First-principles data

| crystal | space group | method | volume [Å³/atom] |
|---|---|---|---|
| Nb2SnTa | P4/nmm, No. 129 | r²SCAN | 19.1 |
| Sr12PbBi5PtSc5O36 | P1 | r²SCANh | 13.6 |